| Crystal | Method | Remark | Result |
|---|---|---|---|
| non-crystalline Pd-Cu-Ni-P (20 at.% Cu, 20 at.% Ni and 20 at.% P, balance Pd) | DFT-r2SCAN | a learned potential made the glass | density ρ 9.19 g cm⁻³ |
| amorphous Cu68N32 | DFT-r2SCAN | a learned potential made the glass | density ρ 5.95 g cm⁻³ |
| Sr0.5Zr0.5O1.5 glass | r²SCAN+rVV10 | a learned potential made the glass | density ρ 4.85 g cm⁻³ |
| Ti0.15Bi0.09Si0.05Te0.71O1.95 glass | r²SCAN+rVV10 | a learned potential made the glass | density ρ 5.573 g cm⁻³; modulus of elasticity 55.723 GPa; average cation coordination number 4.450; avg. bond length 1.997 angstrom; energy of formation ΔEf -1.546 eV atom⁻¹ |
| Se0.67Sb0.23Ge0.1 glass | r²SCAN+rVV10 | a learned potential made the glass | density ρ 4.81 g cm⁻³ |
| Se0.53As0.24Te0.23 glass | r²SCAN+rVV10 | a learned potential made the glass | density ρ 4.823 g cm⁻³; modulus of elasticity 15.439 GPa; average CN 2.313; avg. bond length 2.511 angstrom; energy of formation ΔEf 0.026 eV atom⁻¹ |
| Se0.49Ga0.3As0.21 glass | r²SCAN+rVV10 | a learned potential made the glass | density ρ 4.735 g cm⁻³; modulus of elasticity 35.176 GPa; average CN 3.120; avg. bond length 2.453 angstrom; energy of formation ΔEf -0.409 eV atom⁻¹ |
| Si0.73Ti0.17B0.1O1.95 glass | r²SCAN+rVV10 | a learned potential made the glass | density ρ 2.409 g cm⁻³; modulus of elasticity 58.989 GPa; average cation coordination number 4.000; avg. bond length 1.642 angstrom; energy of formation ΔEf -2.964 eV atom⁻¹ |
| Sn0.61Ga0.32Zn0.07O1.77 glass | r²SCAN+rVV10 | a learned potential made the glass | density ρ 6.21 g cm⁻³ |
| amorphous Ge37Si10S53 | a learned potential | - | density ρ 3.082 g cm⁻³; atom density 39.767 atoms/nm³; mean coordination number (MCN) 2.877 |
| Te0.79Ge0.15P0.06 glass | r²SCAN+rVV10 | a learned potential made the glass | density ρ 5.397 g cm⁻³; modulus of elasticity 18.055 GPa; average CN 2.467; avg. bond length 2.691 angstrom; energy of formation ΔEf 0.098 eV atom⁻¹ |
| amorphous In62Si19Zn19 oxide | r²SCAN+rVV10 | a learned potential made the glass | density ρ 5.932 g cm⁻³; modulus of elasticity 103.300 GPa; average cation coordination number 5.163; avg. bond length 2.058 angstrom; energy of formation ΔEf -2.015 eV atom⁻¹ |
| non-crystalline Fe0.51Co0.34B0.15 | DFT-r2SCAN | a learned potential made the glass | density ρ 7.81 g cm⁻³ |
| non-crystalline Ni0.71Hf0.15Al0.14 | DFT-r2SCAN | a learned potential made the glass; some cells are partly ordered | density ρ 9.66 g cm⁻³ |
| silicon aluminum zirconium boron oxynitride glass (Al/(Si+Al+Zr+B) = 0.31, Zr/(Si+Al+Zr+B) = 0.09, B/(Si+Al+Zr+B) = 0.05, N/(N+O) = 0.46) | r²SCAN+rVV10 | a learned potential made the glass | density ρ 3.111 g cm⁻³; modulus of elasticity 150.274 GPa; average cation coordination number 4.213; avg. bond length 1.788 angstrom; energy of formation ΔEf -2.127 eV atom⁻¹ |
| amorphous Co60B29Al11 | DFT-r2SCAN | a learned potential made the glass | density ρ 7.28 g cm⁻³ |
| amorphous Sb27Te50Se23 | r²SCAN+rVV10 | a learned potential made the glass | density ρ 5.659 g cm⁻³; modulus of elasticity 20.235 GPa; average CN 2.539; avg. bond length 2.798 angstrom; energy of formation ΔEf -0.030 eV atom⁻¹ |
| silicon barium oxynitride glass (Ba/(Si+Ba) = 0.07, N/(N+O) = 0.4) | r²SCAN+rVV10 | a learned potential made the glass | density ρ 2.87 g cm⁻³ |
| Se0.37As0.31Ge0.24Te0.08 glass | r²SCAN+rVV10 | a learned potential made the glass | density ρ 4.657 g cm⁻³; modulus of elasticity 22.045 GPa; average CN 2.787; avg. bond length 2.462 angstrom; energy of formation ΔEf -0.054 eV atom⁻¹ |
| hafnium lanthanum oxynitride glass (La/(Hf+La) = 0.26, N/(N+O) = 0.27) | r²SCAN+rVV10 | a learned potential made the glass | density ρ 8.78 g cm⁻³ |
| Al0.75Hf0.1Zr0.1La0.05O1.6 glass | r²SCAN+rVV10 | a learned potential made the glass | density ρ 4.41 g cm⁻³ |
| amorphous Hf71Ta29 oxide | r²SCAN+rVV10 | a learned potential made the glass | density ρ 9.100 g cm⁻³; modulus of elasticity 142.437 GPa; average cation coordination number 6.385; avg. bond length 2.074 angstrom; energy of formation ΔEf -3.507 eV atom⁻¹ |
| Te0.84Sb0.16 glass | r²SCAN+rVV10 | a learned potential made the glass | density ρ 5.833 g cm⁻³; modulus of elasticity 21.449 GPa; average CN 2.476; avg. bond length 2.892 angstrom; energy of formation ΔEf 0.075 eV atom⁻¹ |
| Hf0.58Ti0.33Si0.09O2 glass | r²SCAN+rVV10 | a learned potential made the glass | density ρ 7.044 g cm⁻³; modulus of elasticity 130.808 GPa; average cation coordination number 5.940; avg. bond length 2.023 angstrom; energy of formation ΔEf -3.512 eV atom⁻¹ |